With MACE-MPA-0 (machine-learned potential), we obtain for MnFe2 (I4/mmm, #139) a Voigt–Reuss–Hill shear modulus of 67.45 GPa, a VRH-averaged elastic modulus E of 164.3 GPa, an elastic stiffness c11 of 246.4 GPa, an elastic stiffness c12 of -14.76 GPa, an elastic stiffness c13 of 74.31 GPa and an elastic stiffness c33 of 121.0 GPa.
With PET-OMAD-S (machine-learned potential), we obtain for fcc Sc a Voigt–Reuss–Hill shear modulus of 24.03 GPa, a VRH-averaged elastic modulus E of 61.99 GPa, an elastic stiffness c11 of 72.29 GPa, an elastic stiffness c12 of 37.69 GPa, an elastic stiffness c44 of 29.94 GPa and a Poisson's ratio (Hill) of 0.290. Experimentally, Sc (P63/mmc) has a shear modulus of 29.4 GPa (298 K). Experimentally, Sc (hexagonal, P63/mmc) has a Young's modulus of 74.4 GPa. Experimentally, Sc (α, P63/mmc) has a Poisson's ratio of 0.279.
With DFT (PBEsol), we obtain for CaH2 (Fm-3m, #225) a Voigt–Reuss–Hill shear modulus of 32.64 GPa, a VRH-averaged elastic modulus E of 79.33 GPa, an elastic stiffness c11 of 94.78 GPa, an elastic stiffness c12 of 22.30 GPa and an elastic stiffness c44 of 30.43 GPa.
With MACE-MPA-0 (machine-learned potential), we obtain for Ru4CSi3 (R3) a Voigt–Reuss–Hill shear modulus of 74.38 GPa, a VRH-averaged elastic modulus E of 192.9 GPa, an elastic stiffness c11 of 286.9 GPa, an elastic stiffness c12 of 116.1 GPa, an elastic stiffness c13 of 72.28 GPa and an elastic stiffness c33 of 329.8 GPa.
With rigid-ion Morse (force field), we obtain for Ni3MgO4 (R-3m, #166) a Voigt–Reuss–Hill shear modulus of 111.8 GPa, a VRH-averaged elastic modulus E of 279.5 GPa, a Poisson's ratio (Hill) of 0.250, a longitudinal wave velocity of the polycrystalline aggregate of 7.530 km/s, a transverse acoustic velocity vT in polycrystalline form of 4.347 km/s and an elastic-constant Debye temperature TD of 683.9 K.
With SevenNet-l3i5 (machine-learned potential), we obtain for SnMg2PCl3 (P4/mmm, #123) a Voigt–Reuss–Hill shear modulus of 26.38 GPa, a VRH-averaged elastic modulus E of 69.31 GPa, an elastic stiffness c11 of 112.9 GPa, an elastic stiffness c12 of 35.47 GPa, an elastic stiffness c13 of 34.80 GPa and an elastic stiffness c33 of 122.9 GPa.
Calculations on PbNiS2 (P-3m1, #164) with MACE-MPA-0 (machine-learned potential) (remark: doubtful: it relaxed to a cell whose proportions differ from the given one's by over 8%) yield a Voigt–Reuss–Hill shear modulus of 19.88 GPa, a VRH-averaged elastic modulus E of 54.30 GPa, an elastic stiffness c11 of 95.22 GPa, an elastic stiffness c12 of 49.52 GPa, an elastic stiffness c13 of 54.62 GPa and an elastic stiffness c33 of 99.19 GPa.
With DFT-LDA, we obtain for AlBAs2 (R3m) a Voigt–Reuss–Hill shear modulus of 61.68 GPa, a VRH-averaged elastic modulus E of 151.9 GPa, an elastic stiffness c11 of 172.7 GPa, an elastic stiffness c12 of 44.61 GPa and an elastic stiffness c13 of 46.48 GPa.
With PET-OMat-S (machine-learned potential), we obtain for SnNb2C MAX phase a Voigt–Reuss–Hill shear modulus of 84.05 GPa, a VRH-averaged elastic modulus E of 213.9 GPa, an elastic stiffness c11 of 260.3 GPa, an elastic stiffness c12 of 84.99 GPa, an elastic stiffness c13 of 118.8 GPa and an elastic stiffness c33 of 245.7 GPa. Experimentally, it has a Young's modulus of 216 GPa (211 MAX phase).
Calculations on LiZnPS4 (I-4) (at 0.5 GPa) with MACE-MPA-0+D3(BJ) (machine-learned potential) yield a Voigt–Reuss–Hill shear modulus of 15.55 GPa, a VRH-averaged elastic modulus E of 41.59 GPa, an elastic stiffness c11 of 66.78 GPa, an elastic stiffness c12 of 27.15 GPa, an elastic stiffness c13 of 37.93 GPa and an elastic stiffness c33 of 46.85 GPa.
Calculations on RuSi (P213) (on the lattice of CoSi) with DFT (PBEsol) yield a Voigt–Reuss–Hill shear modulus of 211.2 GPa, a VRH-averaged elastic modulus E of 564.0 GPa, an elastic stiffness c11 of 844.2 GPa, an elastic stiffness c12 of 435.4 GPa and an elastic stiffness c44 of 215.8 GPa.
With PET-OMat-S (machine-learned potential), we obtain for Sn2NiPd (P2_1/m, #11) a Voigt–Reuss–Hill shear modulus of 27.47 GPa and a VRH-averaged elastic modulus E of 74.63 GPa.